First-principles data

Within PBEsol, Ba$_4$N$_2$HI (R$\bar{3}$m, No. 166) (uniaxially strained by +2.25% along [0001]) (remark: doubtful) is found to have a mean electronic relative permittivity of 6.527 and a long-wavelength refractive index (mean over directions) of 2.555.

Within HSE06, GaGeBi (R-3m) is found to have a calculated band gap of 0.00 eV.

Within PET-MAD-S 1.6+D3(BJ) (machine-learned potential), AgRbCsCl$_7$ (I$\bar{4}$m2, No. 119) (remark: doubtful: the cell and its end members may not have kept one structure) is found to have an energy of mixing from Cs2AgCl7 and Rb2AgCl7 in the I4/mmm structure of 0.508 meV/atom.

L12 Pd$_3$Ti (Pm$\bar{3}$m, No. 221) (+1.5% biaxial strain in (111), no Poisson relaxation) was studied in HSE06 (remark: without LO-TO splitting), where its top optical phonon equals 208 cm⁻¹.

ZnHg$_2$SeTe$_2$ (Imm2, No. 44) (uniaxially strained by -3.6% along [100]) was studied in r2SCAN+D3(BJ)+SOC, where its volume equals 29.8 Å³ per atom.

Within HISS, ScY$_3$O$_6$ (R$\bar{3}$, No. 148) (ε = +2% along [11$\bar{2}$0], all other strain components zero) is found to have a calculated band gap of 6.92 eV.

Rb2NaP (P63/mmc) was studied in LDA, where its elastic constant C33 equals 26.73 GPa, its elastic constant C44 equals 11.19 GPa, its Poisson's ratio (Hill average) equals 0.255, its longitudinal speed of sound in a polycrystal equals 3.349 km/s, its transverse speed of sound in a polycrystal equals 1.922 km/s and its elastic Debye temperature equals 202.7 K.

Within r²SCAN, C$_4$Nb$_5$Mo$_3$ (Cm, No. 8) is found to have an energy of formation of -0.45 eV per atom.